[HSE06 hybrid DFT] hexagonal La2O3 (space group P-3m1, No. 164), Sb_La center, charge -1, spin 1/2, about Cs symmetry, nucleus: La with 7 O at 2.33 to 2.79 Å, 3.93 Å from the atom with the most spin (remark: this charge is never the stable one; the isotropic part lacks core polarization): isotropic ¹³⁹La hyperfine coupling a = 7.27 MHz, axial ¹³⁹La hyperfine coupling b (A∥ = a + 2b) = 1.73 MHz